Simulation summary

According to GGA-PBE, monoclinic Sr2HfRuO6 (space group C2/m) (biaxial ε∥ = +1%, (100) plane) has a near-Fermi-level density of states (DOS, window half-width ≈ 0.2 eV) of 0.267 states/eV per atom, a spin polarization near the Fermi level of -98.78 % and a maximum atom-resolved spin moment of 1.455 μB.

At the GGA-PBEsol level, orthorhombic Al2TiO5 (space group Cmc2_1) (remark: doubtful) shows an electron band mass of 2.75 mₑ.

According to revTPSS, AlNbO4 (space group I-4m2) has a calculated bandgap energy of 1.74 eV.

At the HSE level, MgCd2ZnTe4 (space group Pmmm) (at 3 GPa) shows a calculated bandgap energy of 0.00 eV.